Simulation summary

Within r²SCAN+rVV10, the AlAgTeSe (11-1) surface [Cc, No. 9] (Ag-terminated, with Se beneath, from the bulk band edges) is found to have an electron affinity (EA) of 3.80 eV.